DFT results

We ran r²SCAN on SrPt5Sb2 in Immm and found that its ΔHf is -0.5 eV/atom.

When Co3 Ga1 Mo2 in P6₃/mmc is calculated with r²SCAN, the unscreened intraband plasma energy is 3.35 eV, the lowest principal unscreened plasma frequency is 3.03 eV, the lowest-energy plasmon is 20.56 eV, the solar energy absorption of an opaque layer is 38 %, the visible light transmittance of a 10 nm film is 15 % and the hyperbolic bandwidth is 0.00 eV.

When Mg1 O4 Os1 in Cmmm is calculated with r²SCAN, the electron effective mass mn* (density of states) is 11 m₀, the conduction band effective density of states Nc at 300 K is 9.3e+20 per cm³, the energy distance from the lowest conduction band to the next is 0.28 eV, the valence-band hole effective mass is 1.5 m₀, the DOS effective mass m*_DOS (holes) is 8.3 m₀ and the effective valence band density of states (300 K) is 6e+20 per cm³.

When Ni8 Pd1 S8 in Fm-3m is calculated with r²SCAN, the spectral reflectance R(λ) at 450 nm is 58 %, the spectral reflectance R(λ) at 550 nm is 57 %, the spectral reflectance R(λ) at 633 nm is 47 % and the spectral reflectance R(λ) at 650 nm is 47 %.